DFT results

Formula & Case & Method & Remark & ¹⁷O NMR quadrupolar coupling parameter C_Q [MHz] & Asymmetry ηQ of the quadrupole coupling tensor \\
\hline
amorphous InGaZnO4 of low density (5.24 g/cm³) & O atom (bonded to 2 In and 2 Zn; 3.16 Å from the defect) at an O vacancy (charge 0; the missing O was bonded to 2 Ga and 1 Zn; nearest metals Ga at 1.4 Å, Ga at 1.6 Å, Zn at 2.2 Å, Ga at 3.3 Å and In at 3.3 Å) & DFT-r2SCAN & such values missed their lab check; a learned potential made the glass & -1.60 & 0.73 \\